hydroxylated α-cristobalite SiO2(101) (single silanols, 4.9 OH/nm²), band of the O-H stretch of OH bonded to Si (2 modes per cell) at the reacting site after the step O-HfBr3* + H2O → O-HfBr2(OH)* + HBr (earlier: HfBr4 binds at O-H and loses Br as HBr), in-plane cell area of 1.6 nm²; rev-vdW-DF2 (remark: the product may have lower forms); mean length of the bonds involved in the stretch: 0.975 angstrom
β-Si3N4(0001) (NH2: 6.0 nm⁻², NH: 6.0 nm⁻²), band of the Si-N stretch of NH2 bonded to Si (one mode per cell) at the reacting site after the step N-H* + SiMe2(NMe2)2 → N-SiMe(NMe2)2* + CH4, in-plane cell area of 1.5 nm²; r2SCAN+rVV10 (remark: the product may have lower forms); mean length of the bonds involved in the stretch: 1.723 angstrom; Cartesian interatomic force constant along the bond: 20.4 eV/Å²
clean Mo(110), band of the C-H stretch of CH2 bonded to C and three Mo (the lower in wavenumber of 2 such; one mode per cell) at the reacting site after the step Et* → CH2=CH2* + H* (earlier: Et is adsorbed alone), in-plane cell area of 1.1 nm²; rev-vdW-DF2 (remark: the product may have lower forms); mean length of the bonds involved in the stretch: 1.154 angstrom
surface-hydroxylated α-Al2O3(0001) with bridge-bonded OH at an areal density of 15.3 nm⁻², band of the symmetric C-H stretch of CH3 bonded to N (2 modes per cell) at the reacting site before the step O-H* + O-SiMe2(NMe2)* → (O)2SiMe2* + HNMe2 (earlier: SiMe2(NMe2)2 binds at O-H and loses NMe2 as HNMe2), in-plane cell area of 1.4 nm²; r2SCAN+rVV10; mean length of the bonds involved in the stretch: 1.101 angstrom; Cartesian interatomic force constant along the bond: 27.5 eV/Å²
Ru(0001) covered by a quarter monolayer of hcp-hollow O in a (2×2) structure, band of the Ru-C stretch of CH3 bonded to Ru (one mode per cell) at the reacting site after the step Pt(MeCp)Me3 → Pt(MeCp)Me2* + Me*, in-plane cell area of 1.0 nm²; r2SCAN+rVV10 (remark: the product may have lower forms); mean length of the bonds involved in the stretch: 2.141 angstrom; Cartesian interatomic force constant along the bond: 6.8 eV/Å²
a-HfO2 with an areal F density of 6.7 atoms nm⁻², band of the antisymmetric Hf-O stretch of O bonded to three Hf (mixed with the Hf-F stretch of F bonded to Hf; one mode per cell), in-plane cell area of 1.2 nm²; r2SCAN+rVV10 (remark: one small patch, and a learned potential made the glass); mean length of the bonds involved in the stretch: 2.011 angstrom; Cartesian interatomic force constant along the bond: 14.3 eV/Å²; fraction of the band's vibrational character from the assigned motion: 62 %
clean Ge(001)-2×1, band of the symmetric P-H stretch of PH2 bonded to Ge (one mode per cell) at the reacting site after the step PH3(g) → PH2* + H* (at the two atoms of one dimer (bare Ge and bare Ge)), 2.6 nm² cell; r2SCAN+rVV10 (remark: the product may have lower forms); mean length of the bonds involved in the stretch: 1.424 angstrom; Cartesian interatomic force constant along the bond: 19.5 eV/Å²
otherwise H-passivated (110) surface of Si, band of the Ge-H stretch of GeH bonded to Ge and two Si (one mode per cell) at the reacting site before the step Br* + H* → HBr(g) (at two bonded surface atoms (Ge-Br and Ge-H)), in-plane cell area of 1.3 nm²; r2SCAN+rVV10; mean length of the bonds involved in the stretch: 1.538 angstrom; Cartesian interatomic force constant along the bond: 15.1 eV/Å²
Ir(111), with a quarter layer of O in fcc hollows (2×2), band of the C-C stretch of CH bonded to two C and Ru (mixed with the bend of CH bonded to two C and Ru; the 2nd highest in wavenumber of 4 such; 5 modes per cell) at the reacting site after the step Ru(EtCp)2 → C14H17Ru* + H* (Ru(EtCp)2 dissociates at a C-H bond of an ethyl's CH3), 1.0 nm² cell; r2SCAN+rVV10 (remark: the product may have lower forms); mean length of the bonds involved in the stretch: 1.430 angstrom; Cartesian interatomic force constant along the bond: 27.4 eV/Å²; fraction of the band's vibrational character from the assigned motion: 59 %
amorphous InGaZnO4 with 6.9 OH per nm², band of the symmetric Si-C stretch of CH3 bonded to Si (one mode per cell) at the reacting site after the step O-H* + SiMe3(NMe2) → O-SiMe3* + HNMe2, 1.2 nm² cell; PBEsol (remark: one small patch, and a learned potential made the glass; the product may have lower forms); mean length of the bonds involved in the stretch: 1.875 angstrom
AlN(10-10) passivated with one NH2 group on every outermost Al and one H atom on every outermost N, band of the N-C stretch of CH3 bonded to N (mixed with the N-C stretch of CH2 bonded to C and N; C-C stretch of CH3 bonded to C; the highest in wavenumber of 3 such; one mode per cell) at the reacting site after the step N-H* + Hf(NEtMe)4 → N-Hf(NEtMe)3* + HNEtMe, in-plane cell area of 0.9 nm²; r2SCAN+rVV10 (remark: the product may have lower forms); mean length of the bonds involved in the stretch: 1.452 angstrom
clean Rh(111), band of the symmetric Rh-N stretch of NH2 bonded to two Rh (2 modes per cell) at the reacting site after the step N2H4 → NH2* + NH2* (N2H4 dissociates at its N-N bond), in-plane cell area of 1.0 nm²; r2SCAN+rVV10 (remark: the product may have lower forms); mean length of the bonds involved in the stretch: 2.059 angstrom; Cartesian interatomic force constant along the bond: 7.7 eV/Å²
Si0.5Ge0.5(001)-2×1 (clean), band of the Si-H stretch of SiH bonded to two Ge and Si (one mode per cell) at the reacting site after the step BH3(g) → BH2* + H* (at the two atoms of one dimer (bare Si and bare Si)), in-plane cell area of 2.5 nm²; r2SCAN+rVV10 (remark: the product may have lower forms); mean length of the bonds involved in the stretch: 1.499 angstrom; Cartesian interatomic force constant along the bond: 15.4 eV/Å²